First-principles data

crystal, case, method, remark, result
a free-standing (100) film of 2 cation layers cut from antipolar orthorhombic (Pbca) HfO2, "indexed on a 10.0 × 5.2 × 5.0 Å cell, bare", r²SCAN+rVV10, not checked against measurements, mean metal–ligand bond distance ⟨d⟩ in metal layer 1 numbered from the surface and averaged over the two faces 2.063 angstrom
free-standing (010) slab of monoclinic (P21/c) Hf₀.₅Zr₀.₅O₂ with 12 cation layers, "Hf and Zr in alternate planes, bare", r²SCAN+rVV10, not checked against measurements, mean bond length in cation plane 1 from the higher-E_vac surface 2.082 angstrom; mean bond length in cation plane 2 from the higher-E_vac surface 2.136 angstrom; mean bond length in cation plane 3 from the higher-E_vac surface 2.131 angstrom; mean bond length in cation plane 4 from the higher-E_vac surface 2.133 angstrom; mean bond length in cation plane 5 from the higher-E_vac surface 2.133 angstrom; mean bond length in cation plane 6 from the higher-E_vac surface 2.134 angstrom
"free-standing (112)-oriented anatase TiO₂ film (I41/amd, 6 cation layers thick)", with 1 × (O replaced by NH) on each face per 29 Å² cell, r²SCAN+rVV10, not checked against measurements, mean metal–ligand bond distance ⟨d⟩ in metal layer 1 numbered from the surface and averaged over the two faces 1.877 angstrom; mean metal–ligand bond distance ⟨d⟩ in metal layer 2 numbered from the surface and averaged over the two faces 1.938 angstrom; mean metal–ligand bond distance ⟨d⟩ in metal layer 3 numbered from the surface and averaged over the two faces 1.944 angstrom
"freestanding (011)-oriented ZrO₂ thin film 8 cation layers thick, cut from the ferroelectric orthorhombic Pca2_1 phase", "polar axis c, with 1 H2O taken up on each face and 1 × (H⁺ taken off on the positive face and H⁺ added on the negative face) per 38 Å² cell", r²SCAN+rVV10, not checked against measurements, average bond length in cation layer 1 from the positive polar surface 2.092 angstrom; average bond length in cation layer 2 from the positive polar surface 2.143 angstrom; average bond length in cation layer 3 from the positive polar surface 2.152 angstrom; average bond length in cation layer 4 from the positive polar surface 2.149 angstrom; average bond length in cation layer 5 from the positive polar surface 2.148 angstrom; average bond length in cation layer 6 from the positive polar surface 2.146 angstrom
a free-standing (-201) film of 6 cation layers cut from β (C2/m) Ga2O3, "indexed on a 12.2 × 3.0 × 5.8 Å cell, 2×1 cell, with 1 × (3 O replaced by 2 N) on each face per 45 Å² cell", r²SCAN+rVV10, not checked against measurements, mean metal–ligand bond distance ⟨d⟩ in metal layer 1 numbered from the surface and averaged over the two faces 1.922 angstrom; mean metal–ligand bond distance ⟨d⟩ in metal layer 2 numbered from the surface and averaged over the two faces 1.894 angstrom; mean metal–ligand bond distance ⟨d⟩ in metal layer 3 numbered from the surface and averaged over the two faces 1.935 angstrom
free-standing (110) film of 5 cation layers cut from zinc blende (F-43m) AlN, "indexed on a 4.4 × 4.4 × 4.4 Å cell, bare", r²SCAN+rVV10, not checked against measurements, mean metal–ligand bond distance ⟨d⟩ in metal layer 1 numbered from the surface and averaged over the two faces 1.801 angstrom; mean metal–ligand bond distance ⟨d⟩ in metal layer 2 numbered from the surface and averaged over the two faces 1.885 angstrom; mean metal–ligand bond distance ⟨d⟩ in metal layer 3 numbered from the surface and averaged over the two faces 1.900 angstrom